Calculated properties

## reaction of H3PO4 with Si(OSiH3)(OH)2–OSiH3 (model compound for SiO2) that cleaves the Si–O linkage in aqueous solution, 1 M etchant, 4 more waters treated explicitly, associative channel
B3LYP-D4/C-PCM results
remark: this method missed its lab check
Gibbs energy rise at 25 °C (between the two points that set ωB97M-V's barrier): 61.8 kJ/mol

## the aqueous oxidation of the In-P bond of In(OH)2(H2O)-PH2 (a cluster model of InP) by H2O2 with H3O⁺, 3 further explicit waters, etchant at 1 mol/L, its parts already together, multistep oxidation
B3LYP-D4/C-PCM results
remark: this method missed its lab check; the metal has fewer neighbors than in many solids, so may react far more easily than its film; the metal may hold too few waters; ωB97M-V's barriers on metals are below measured ones
Gibbs energy rise at 25 °C (between the two points that set ωB97M-V's barrier): 79.8 kJ/mol

## Si-Si cleavage by OH⁻(aq) in SiGe modeled as the SiF3-Si(GeH3)3 cluster, 1 M etchant, 3 more waters treated explicitly, associative channel
B3LYP-D4/C-PCM results
remark: this method missed its lab check
Gibbs energy rise at 25 °C (between the two points that set ωB97M-V's barrier): 74.0 kJ/mol

## aqueous cleavage of the Ti-N bond of Ti(OH)3-NHTi(OH)3 (a cluster model of the oxidised surface of a nitride of Ti) by water (helped by NH3), hydrolytic pathway, 1 M etchant, 3 added explicit waters
B3LYP-D4/C-PCM results
remark: this method missed its lab check; the metal has fewer neighbors than in many solids, so may react far more easily than its film; the metal may hold too few waters; ωB97M-V's barriers on metals are below measured ones; forms with a further bridge, which can be much lower, were left out
Gibbs energy rise at 25 °C (between the two points that set ωB97M-V's barrier): 25.0 kJ/mol